At the SCAN level, the In3GaN4(010) surface (Cm) (3.4 Å thick film) shows a calculated bandgap energy of 1.4 eV. At the HSE06@PBE level, an isolated sheet of Mo3S5Se (Cm) (layer number N = 1) shows a calculated bandgap energy of 2.3 eV. At the r2SCAN0 level, silicon at the gallium position (SiGa) (site 4 of 4) in Ga4TeSe3 (P3m1) (25% Si doping) (remark: doubtful) shows a total spin moment m_s of the cell of 0.250 μB and a largest local spin magnetic moment μ_spin of 0.072 μB. According to DFT-PBE, a (101)-oriented film of NiFe (roughly 10 Å in thickness, a {111} face of the cubic parent, outermost iron substituted with manganese) has a ⟨d_NN⟩ of 2.479 Å, a separation of the outermost nuclei along the surface normal of 8.463 Å and a nearest-neighbour separation between a substitutional atom and the host film of 2.523 Å. At the SevenNet-l3i5 (machine-learned potential) level, the HfSnO4(010) surface (P21/c) (9.6 Å thick film) shows a specific surface energy of 1.2 J/m2. According to DFT-PBE, the hexagonal close-packed Ru(10-10) surface (9.3 Å thick film) (remark: doubtful: it includes the strain energy of another functional's geometry) has a specific surface energy of 3.0 J/m2. At the WC level, the (010) surface of HfTiN2 (Pmmn) (8.8 Å film) (remark: doubtful: it includes the strain energy of another functional's geometry) shows a specific surface energy of 1.6 J/m2. At the BLYP level, the (110) surface of zinc-blende AlAs (F-43m) (12.2 Å film) shows an electron affinity (EA) of 3.9 eV. Experiment gives AlAs (F-43m) an electron affinity of 3.5 eV (approximate value). According to DFT-PBEsol, TiNbRu4Al2 (R-3m) (remark: without LO-TO splitting) has an ω_max(Γ) of 323 cm-1. At the DFT-PBEsol level, Ba2SrPbTi4O12 (Cm) shows a conduction-band effective mass of 0.68 m0. According to BLYP, a neutral missing carbon atom (VC) (site 1 of 4) in GeSi4C4Sn (Cm) (supercell size: 30 atoms) has a mean density of states in a window of roughly ±0.4 eV centred on E_F of 0.189 states/eV per atom. At the DFT-r2SCAN level, a neutral missing magnesium atom (VMg) in half-Heusler MgCuSn (24-atom supercell, referenced to the pure elements) (remark: doubtful) shows a formation enthalpy of 1.9 eV. At the DFT-r2SCAN level, the (0001) surface of D019 YAl3 (P63/mmc) (9.1 Å film) shows a mean density of states in a window of roughly ±0.2 eV centred on E_F of 0.625 states/eV per atom. According to PET-OMAD-S (machine-learned potential), ZrTiSi2 (P21/m) has an E_f of -0.9 eV per atom. At the DFT-PBE level, a neutral missing strontium atom (VSr) in SrCa2F6 (I4/mmm) (supercell size: 36 atoms) shows a total spin moment m_s of the cell of 2 μB and a largest local spin magnetic moment μ_spin of 0.181 μB. At the DFT-PBE level, Co2NiSi6 (Immm) shows a cell volume per atom of 13 Å³/atom.